{"compound": "rearranged GeH4⁺ → GeH3 + H⁺ (gas phase)", "method": "ωB97M-V//ωB97X-D3(BJ)", "remark": "not checked against measurements", "dissociation energy at 0 K [eV]": 6.81}
{"compound": "unimolecular decomposition of the isolated RhF(NH2) cation to RhF + NH2⁺", "method": "ωB97M-V//ωB97X-D3(BJ)", "remark": "not checked against measurements; a ground state's spin is unsure", "dissociation energy at 0 K [eV]": 4.63}
{"compound": "MoO2S⁻(g) → MoOS(g) + O⁻(g)", "method": "ωB97M-V//ωB97X-D3(BJ)", "remark": "not checked against measurements; unsure, as CCSD(T) disagrees", "dissociation energy at 0 K [eV]": 7.69}
{"compound": "gas-phase reaction Re(O)H⁻ → ReO⁻ + H", "method": "ωB97M-V//ωB97X-D3(BJ)", "remark": "not checked against measurements", "dissociation energy at 0 K [eV]": 2.99}